First-principles data

r2SCAN+rVV10 gives ZrTeSe in P3m1, trigonal an ε2^inter(0.5 eV) of 0.04, an ε2^inter(0.75 eV) of 4.6, an ε2^inter(1 eV) of 8.0, an ε2^inter(1.25 eV) of 13, an ε2^inter(1.5 eV) of 25 and an ε2^inter(2 eV) of 10.